First-principles data

Sc5PtAu4 (space group P4/mmm)
functional: PET-OMat-S (machine-learned potential)
remark: without LO-TO splitting
ω_max(Γ): 243 1/cm

Br4HgTi2 (space group C2/m, monoclinic)
functional: r2SCAN
remark: without LO-TO splitting
ω_max(Γ): 326 1/cm

GaBi2 (space group I4/mmm)
functional: PBEsol
remark: without LO-TO splitting
ω_max(Γ): 102 1/cm

KCuFCl2 (space group I4/mcm)
functional: PBEsol
remark: without LO-TO splitting
ω_max(Γ): 442 1/cm

GaHf2Nb (space group P4/mmm, tetragonal)
functional: PET-MAD-S 1.6 (machine-learned potential)
remark: without LO-TO splitting
ω_max(Γ): 194 1/cm

Fe4CoAl (space group P4/mmm)
functional: PBEsol
remark: without LO-TO splitting
ω_max(Γ): 344 1/cm

As2La3S (space group P-3m1, trigonal)
functional: PET-MAD-S 1.6 (machine-learned potential)
remark: without LO-TO splitting
ω_max(Γ): 220 1/cm

AsClSe (space group P21/m, monoclinic)
functional: rev-vdW-DF2
remark: without LO-TO splitting
ω_max(Γ): 265 1/cm

BaGa2InZn (space group Imm2, orthorhombic)
functional: PET-OMAD-S (machine-learned potential)
remark: without LO-TO splitting
ω_max(Γ): 185 1/cm

In2Mg5Sr (space group Immm, orthorhombic)
functional: PBEsol
remark: doubtful: it relaxed to a cell whose proportions differ from the given one's by over 8%; without LO-TO splitting
ω_max(Γ): 265 1/cm

TiV2N (space group P4/nmm)
functional: PET-MAD-S 1.6 (machine-learned potential)
remark: without LO-TO splitting
ω_max(Γ): 634 1/cm

FeHf2PtSb2 (space group I-42d, tetragonal)
functional: PET-OMat-S (machine-learned potential)
remark: without LO-TO splitting
ω_max(Γ): 248 1/cm

Co2Y2Zr (space group Immm, orthorhombic)
functional: PBEsol
remark: without LO-TO splitting
ω_max(Γ): 228 1/cm

Sr3YZn4 (space group P4/mmm)
functional: PET-MAD-S 1.6 (machine-learned potential)
remark: without LO-TO splitting
ω_max(Γ): 134 1/cm

TiVAs (space group P4/nmm)
functional: MACE-MPA-0 (machine-learned potential)
remark: without LO-TO splitting
ω_max(Γ): 258 1/cm

CdInLiSe3 (space group Cm, monoclinic)
functional: MACE-MPA-0 (machine-learned potential)
remark: without LO-TO splitting
ω_max(Γ): 359 1/cm

B4Co2Ta (space group Immm, orthorhombic)
functional: PBEsol
remark: without LO-TO splitting
ω_max(Γ): 823 1/cm

ILaPt (space group P-3m1, trigonal)
functional: rVV10
remark: without LO-TO splitting
ω_max(Γ): 161 1/cm

AuO2Y (space group R-3m, rhombohedral)
functional: MACE-MPA-0 (machine-learned potential)
remark: without LO-TO splitting
ω_max(Γ): 620 1/cm

CrFe5Ni6 (space group C2/m, monoclinic)
functional: MEAM (force field)
remark: without LO-TO splitting
ω_max(Γ): 285 1/cm

Ge2Hf3Ni (space group Pnma, orthorhombic)
functional: PBEsol
remark: without LO-TO splitting
ω_max(Γ): 298 1/cm

cesium tetrafluoroantimonate(III) (CsSbF4) (space group C2, monoclinic)
functional: SevenNet-0+D3(BJ) (machine-learned potential)
remark: without LO-TO splitting
ω_max(Γ): 485 1/cm

AsGaInN (space group P3m1, trigonal)
functional: SevenNet-0 (machine-learned potential)
remark: without LO-TO splitting
ω_max(Γ): 398 1/cm

Al2LaMgPt4 (space group R-3m, rhombohedral)
functional: PBEsol
remark: without LO-TO splitting
ω_max(Γ): 368 1/cm

MoTa3W2 (space group P4/mmm, tetragonal)
functional: EAM (force field)
remark: without LO-TO splitting
ω_max(Γ): 203 1/cm

Cu2MoTi5 (space group I4/mmm, tetragonal)
functional: EAM (force field)
remark: without LO-TO splitting
ω_max(Γ): 285 1/cm

B6Nb2Y (space group P6/mmm, hexagonal)
functional: PBEsol
remark: without LO-TO splitting
ω_max(Γ): 848 1/cm

Mg4ScSe5 (space group I4/mmm)
functional: PBEsol
remark: without LO-TO splitting
ω_max(Γ): 236 1/cm

CrMoN4Ti2 (space group P3m1, trigonal)
functional: MACE-MPA-0 (machine-learned potential)
remark: without LO-TO splitting
ω_max(Γ): 549 1/cm

C2HfS2Sc3 (space group P3m1, trigonal)
functional: PBEsol
remark: without LO-TO splitting
ω_max(Γ): 561 1/cm

AgBa4Ca (space group P4/mmm, tetragonal)
functional: PBEsol
remark: without LO-TO splitting
ω_max(Γ): 117 1/cm

LaNiSc2 (space group P4/mmm, tetragonal)
functional: PBEsol
remark: without LO-TO splitting
ω_max(Γ): 236 1/cm